ZnS (wurtzite), Mg content 50% of cation sites, unstressed, disorder represented by a single Zn24Mg24S48 quasirandom cell
functional: r2SCAN+rVV10
remark: not checked against measurements
unit-cell dimension a: 3.902 angstrom
lattice constant c: 6.341 angstrom

rutile TiO2 with 2 Al for Ti and 1 O vacancy in 8 formula units, lowest arrangement found, (101) film clamped to the lattice of RuO2, space group P1, the ideal rutile cell's axes
functional: r2SCAN+rVV10
remark: not checked against measurements; the film keeps a shear from its dopants' order
length of lattice vector a: 4.567 angstrom
length of lattice vector b: 4.467 angstrom
lattice parameter c: 2.960 angstrom

layered hexagonal phase of GaN containing beryllium at 12.5% and titanium at 12.5% of the cation sites, constrained to stay flat, unstressed, disorder represented by a single Ga36Be6Ti6N48 quasirandom cell
functional: r2SCAN+rVV10
remark: not checked against measurements
unit-cell dimension a: 3.262 angstrom
lattice constant c: 4.675 angstrom

rock salt AlN with Fe on 4.17% of the cation sites, stress-free, one quasi-random Al46Fe2N48 cell
functional: r2SCAN meta-GGA
remark: not checked against measurements
unit-cell dimension a: 4.050 angstrom